Computed values

formula & symmetry & case & method & remark & result \\
\hline
2H-tungsten disulphide & - & Ge_S defect & DD-RSH-CAM & - & no-phonon line energy for hole trapping by the defect in charge state -2 1.02 eV; Franck–Condon relaxation energy on hole trapping by the -2 charge state 0.09 eV; average vibrational quantum for hole capture by a center of charge -2 22 meV; lower bound to the Huang-Rhys S factor for hole capture at a centre in charge state -2 4.0; classical energy barrier for hole capture by multiphonon emission at charge -2 2.49 eV; vertical emission energy for radiative hole capture by the -2 state 0.94 eV \\
triclinic HZO (HfZrO4) & P-1, #2 & Au_Zr defect, alloy with an ordered atomic arrangement & DD-RSH-CAM & - & no-phonon line energy for hole trapping by the defect in charge state -2 3.80 eV; Franck–Condon relaxation energy on hole trapping by the -2 charge state 1.40 eV; average vibrational quantum for hole capture by a center of charge -2 65 meV; lower bound to the Huang-Rhys S factor for hole capture at a centre in charge state -2 21.5; classical energy barrier for hole capture by multiphonon emission at charge -2 1.03 eV; vertical emission energy for radiative hole capture by the -2 state 2.40 eV \\
alpha-beryllia & - & Cu_Be defect & r2SCAN with HSE06 band edges & this method missed its lab check on levels & zero-phonon transition energy for electron capture by the q = 0 defect 5.40 eV; dFC (electron capture, initial charge state 0) 1.10 eV; avg. phonon energy (e⁻ capture at q = 0) 108 meV; lower bound on the Huang–Rhys factor S for electron capture in charge state 0 10.2; classical electron capture barrier for charge state 0 4.22 eV; FWHM at 300 K of the luminescence from electron capture by a centre of charge 0 0.82 eV \\
monoclinic gallium aluminum nitride (GaAl7N8) & Cm, #8 & Be_Al defect, ordered alloy, Wyckoff position 4b, coordinated by 4 N at an average distance of 1.89 Å & r2SCAN with HSE06 band edges + a polaron self-interaction correction & this method missed its lab check on levels & zero-phonon transition energy for electron capture by the q = 0 defect 4.02 eV; dFC (electron capture, initial charge state 0) 1.09 eV; avg. phonon energy (e⁻ capture at q = 0) 64 meV; lower bound on the Huang–Rhys factor S for electron capture in charge state 0 17.0; classical electron capture barrier for charge state 0 1.97 eV; FWHM at 300 K of the luminescence from electron capture by a centre of charge 0 0.68 eV \\
t-tellurium & - & Ni_i defect & HSE06 hybrid DFT & an unsure finite-size correction; a lower state may be missing; this method missed its lab check on levels & no-phonon line energy for hole trapping by the defect in charge state 0 0.49 eV; Franck–Condon relaxation energy on hole trapping by the 0 charge state 0.21 eV; average vibrational quantum for hole capture by a center of charge 0 14 meV; lower bound to the Huang-Rhys S factor for hole capture at a centre in charge state 0 14.9; classical energy barrier for hole capture by multiphonon emission at charge 0 0.09 eV; vertical emission energy for radiative hole capture by the 0 state 0.28 eV \\
zinc-blende indium(III) phosphide & - & B_P defect & DD-RSH-CAM & - & zero-phonon transition energy for electron capture by the q = -1 defect 0.79 eV; dFC (electron capture, initial charge state -1) 0.20 eV; avg. phonon energy (e⁻ capture at q = -1) 35 meV; lower bound on the Huang–Rhys factor S for electron capture in charge state -1 5.8; classical electron capture barrier for charge state -1 0.42 eV; emission peak energy for radiative electron capture in charge state -1 0.58 eV \\
α-Al2O3 & R-3c & La on Al's site & r2SCAN with HSE06 band edges + a polaron self-interaction correction & - & zero-phonon transition energy for electron capture by the q = +1 defect 6.61 eV; dFC (electron capture, initial charge state +1) 1.49 eV; avg. phonon energy (e⁻ capture at q = +1) 89 meV; lower bound on the Huang–Rhys factor S for electron capture in charge state +1 16.7; classical electron capture barrier for charge state +1 4.42 eV; FWHM at 300 K of the luminescence from electron capture by a centre of charge +1 0.89 eV \\
GeSi3 & P-4m2 & interstitial Mn, an ordered alloy & HSE06 hybrid DFT & a lower state may be missing; this method missed its lab check on levels & zero-phonon transition energy for electron capture by the q = +2 defect 0.55 eV; dFC (electron capture, initial charge state +2) 0.05 eV; emission peak energy for radiative electron capture in charge state +2 0.51 eV; FWHM at 300 K of the luminescence from electron capture by a centre of charge +2 0.11 eV \\
monoclinic hafnia & P2_1/c, #14 & Mn_Hf defect & r2SCAN with HSE06 band edges & this method missed its lab check on levels & no-phonon line energy for hole trapping by the defect in charge state -2 3.00 eV; Franck–Condon relaxation energy on hole trapping by the -2 charge state 1.08 eV; average vibrational quantum for hole capture by a center of charge -2 56 meV; lower bound to the Huang-Rhys S factor for hole capture at a centre in charge state -2 19.4; classical energy barrier for hole capture by multiphonon emission at charge -2 0.85 eV; photoluminescence linewidth at 300 K for recombination of a valence-band hole with the defect in charge state -2 0.65 eV \\
rutile TiO2 & P42/mnm & Ir on Ti's site & r2SCAN with HSE06 band edges & - & no-phonon line energy for hole trapping by the defect in charge state -1 1.83 eV; Franck–Condon relaxation energy on hole trapping by the -1 charge state 0.54 eV; average vibrational quantum for hole capture by a center of charge -1 85 meV; lower bound to the Huang-Rhys S factor for hole capture at a centre in charge state -1 6.3; classical energy barrier for hole capture by multiphonon emission at charge -1 0.77 eV; photoluminescence linewidth at 300 K for recombination of a valence-band hole with the defect in charge state -1 0.52 eV \\
normal spinel magnesium aluminum oxide & - & C_O defect & HSE06 hybrid DFT & - & no-phonon line energy for hole trapping by the defect in charge state -1 4.08 eV; Franck–Condon relaxation energy on hole trapping by the -1 charge state 1.25 eV; average vibrational quantum for hole capture by a center of charge -1 78 meV; lower bound to the Huang-Rhys S factor for hole capture at a centre in charge state -1 16.1; classical energy barrier for hole capture by multiphonon emission at charge -1 1.60 eV; vertical emission energy for radiative hole capture by the -1 state 2.83 eV \\
2H-MoS2 & P63/mmc & Na on Mo's site & DD-RSH-CAM & a lower state may be missing & no-phonon line energy for hole trapping by the defect in charge state -2 0.89 eV; Franck–Condon relaxation energy on hole trapping by the -2 charge state 0.03 eV; vertical emission energy for radiative hole capture by the -2 state 0.86 eV; photoluminescence linewidth at 300 K for recombination of a valence-band hole with the defect in charge state -2 0.09 eV \\
cubic In4AsP3 & P-43m, #215 & O_P defect, alloy with an ordered atomic arrangement & DD-RSH-CAM & a charge may not be stable; this method missed its lab check on levels & no-phonon line energy for hole trapping by the defect in charge state 0 0.98 eV; Franck–Condon relaxation energy on hole trapping by the 0 charge state 0.12 eV; vertical emission energy for radiative hole capture by the 0 state 0.87 eV; photoluminescence linewidth at 300 K for recombination of a valence-band hole with the defect in charge state 0 0.18 eV \\
tetragonal BTO & P4mm, #99 & H_O defect, lattice site of multiplicity 1 and Wyckoff letter b, bonded to 2 Ti, bond lengths averaging 2.05 Å & HSE06 hybrid DFT & the perfect host is probably unstable at 0 K; this method missed its lab check on levels & no-phonon line energy for hole trapping by the defect in charge state 0 3.10 eV; Franck–Condon relaxation energy on hole trapping by the 0 charge state 1.05 eV; average vibrational quantum for hole capture by a center of charge 0 80 meV; lower bound to the Huang-Rhys S factor for hole capture at a centre in charge state 0 13.1; classical energy barrier for hole capture by multiphonon emission at charge 0 1.01 eV; vertical emission energy for radiative hole capture by the 0 state 2.05 eV \\
monoclinic scandium aluminum nitride (ScAl7N8) & Cm, #8 & Be_Sc defect, alloy with an ordered atomic arrangement & r2SCAN with HSE06 band edges + a polaron self-interaction correction & this method missed its lab check on levels & zero-phonon transition energy for electron capture by the q = 0 defect 3.82 eV; dFC (electron capture, initial charge state 0) 1.05 eV; avg. phonon energy (e⁻ capture at q = 0) 64 meV; lower bound on the Huang–Rhys factor S for electron capture in charge state 0 16.4; classical electron capture barrier for charge state 0 1.83 eV; FWHM at 300 K of the luminescence from electron capture by a centre of charge 0 0.66 eV \\
cubic yttria & - & Al_i defect & HSE06 hybrid DFT & a lower state may be missing; this method missed its lab check on levels & no-phonon line energy for hole trapping by the defect in charge state +2 4.27 eV; Franck–Condon relaxation energy on hole trapping by the +2 charge state 1.12 eV; average vibrational quantum for hole capture by a center of charge +2 52 meV; lower bound to the Huang-Rhys S factor for hole capture at a centre in charge state +2 21.7; classical energy barrier for hole capture by multiphonon emission at charge +2 2.21 eV; vertical emission energy for radiative hole capture by the +2 state 3.15 eV \\
bixbyite In2O3 & Ia-3 & Bi on In's site, on the 24d site with 6 O neighbours at a mean 2.19 Å & r2SCAN with HSE06 band edges & - & no-phonon line energy for hole trapping by the defect in charge state +1 1.57 eV; Franck–Condon relaxation energy on hole trapping by the +1 charge state 0.77 eV; average vibrational quantum for hole capture by a center of charge +1 59 meV; lower bound to the Huang-Rhys S factor for hole capture at a centre in charge state +1 13.2; classical energy barrier for hole capture by multiphonon emission at charge +1 0.20 eV; photoluminescence linewidth at 300 K for recombination of a valence-band hole with the defect in charge state +1 0.56 eV \\
hexagonal boron nitride & - & In_B defect & r2SCAN+rVV10 with HSE06 band edges & a charge may not be stable & no-phonon line energy for hole trapping by the defect in charge state -1 3.96 eV; Franck–Condon relaxation energy on hole trapping by the -1 charge state 1.01 eV; average vibrational quantum for hole capture by a center of charge -1 63 meV; classical energy barrier for hole capture by multiphonon emission at charge -1 2.15 eV; photoluminescence linewidth at 300 K for recombination of a valence-band hole with the defect in charge state -1 0.65 eV \\
rhombohedral yttrium oxyfluoride & R-3m, #166 & Ta_i defect & r2SCAN with HSE06 band edges & a lower state may be missing; an unsure finite-size correction & no-phonon line energy for hole trapping by the defect in charge state +2 3.55 eV; Franck–Condon relaxation energy on hole trapping by the +2 charge state 0.81 eV; average vibrational quantum for hole capture by a center of charge +2 59 meV; lower bound to the Huang-Rhys S factor for hole capture at a centre in charge state +2 13.6; classical energy barrier for hole capture by multiphonon emission at charge +2 2.34 eV; photoluminescence linewidth at 300 K for recombination of a valence-band hole with the defect in charge state +2 0.57 eV \\
wurtzite cadmium sulphide & - & As_S defect & HSE06 hybrid DFT & not checked against measurements & zero-phonon transition energy for electron capture by the q = 0 defect 1.22 eV; dFC (electron capture, initial charge state 0) 0.46 eV; avg. phonon energy (e⁻ capture at q = 0) 23 meV; lower bound on the Huang–Rhys factor S for electron capture in charge state 0 19.7; classical electron capture barrier for charge state 0 0.32 eV; emission peak energy for radiative electron capture in charge state 0 0.76 eV \\
sinoite (disilicon dinitride oxide) & - & W_Si defect & DD-RSH-CAM & - & zero-phonon transition energy for electron capture by the q = +1 defect 4.36 eV; dFC (electron capture, initial charge state +1) 0.97 eV; avg. phonon energy (e⁻ capture at q = +1) 115 meV; lower bound on the Huang–Rhys factor S for electron capture in charge state +1 8.5; classical electron capture barrier for charge state +1 2.94 eV; emission peak energy for radiative electron capture in charge state +1 3.39 eV \\
C & Fd-3m & interstitial H & HSE06 hybrid DFT & not checked against measurements & zero-phonon transition energy for electron capture by the q = +1 defect 3.75 eV; dFC (electron capture, initial charge state +1) 1.29 eV; avg. phonon energy (e⁻ capture at q = +1) 108 meV; lower bound on the Huang–Rhys factor S for electron capture in charge state +1 11.9; classical electron capture barrier for charge state +1 1.18 eV; emission peak energy for radiative electron capture in charge state +1 2.47 eV \\
monoclinic gallium(III) oxide & - & As_Ga defect, Wyckoff position 4i, 6-fold coordinated by O, average bond length 2.00 Å & r2SCAN with HSE06 band edges & - & no-phonon line energy for hole trapping by the defect in charge state 0 2.70 eV; Franck–Condon relaxation energy on hole trapping by the 0 charge state 1.08 eV; average vibrational quantum for hole capture by a center of charge 0 66 meV; lower bound to the Huang-Rhys S factor for hole capture at a centre in charge state 0 16.2; classical energy barrier for hole capture by multiphonon emission at charge 0 0.61 eV; photoluminescence linewidth at 300 K for recombination of a valence-band hole with the defect in charge state 0 0.68 eV \\
orthorhombic GeAsSe & Pnna, #52 & Cl_Se defect & HSE06 hybrid DFT & a charge may not be stable; this method missed its lab check on levels & no-phonon line energy for hole trapping by the defect in charge state 0 1.56 eV; Franck–Condon relaxation energy on hole trapping by the 0 charge state 0.62 eV; average vibrational quantum for hole capture by a center of charge 0 15 meV; lower bound to the Huang-Rhys S factor for hole capture at a centre in charge state 0 40.1; classical energy barrier for hole capture by multiphonon emission at charge 0 0.35 eV; vertical emission energy for radiative hole capture by the 0 state 0.94 eV \\